DFT results

formula	system	functional	remark	activation barrier from the separately adsorbed reactants [eV]
reaction Rh(EtCp)(chd)* + O* → Rh(EtCp)* + cyclo[CH(O)CHCH2CH2CHCH]* on Rh(211) precovered with 7.9 O per nm²	1.78 nm² cell, chd: 1,3-cyclohexadiene	rev-vdW-DF2	this method missed its lab check on clean surfaces' barriers; the layer rearranges into a higher form than its reference, and a lower one may exist; an adsorbate's ring lies on the surface, and has nearly left its metal; the barrier may be too high, as the path starts above the reactants' lowest state; the barrier may be too low, as DFT didn't follow the whole path; DFT didn't follow the whole path	2.93